Simulation summary

formula & case & theory & remark & Arrhenius activation energy of desorption of the gaseous product (250 °C) [eV] & log10 of the rate constant of desorption of the gaseous product in s⁻¹ (250 °C) \\
\hline
amorphous Al2O3 surface with an OH density of 7.2 nm⁻² & reaction O-H* + Ru(EtCp)2 → O-Ru(EtCp)* + EtCpH (Ru(EtCp)2 = bis(ethylcyclopentadienyl)ruthenium) at a full inhibitor layer of bis(dimethylamino)dimethylsilane (bound by SiMe2(NMe2)2 + H* → SiC4H12N* + C2H7N; 1.8 per nm²), less one molecule per cell,, 1.11 nm² cell, gas at 10 Pa & transition-state theory on optB88-vdW//r2SCAN+rVV10 & not checked against measurements; one patch of a glass that a learned potential made; the slab has a lower form; with estimated vibrations & 1.05 & 10.1 \\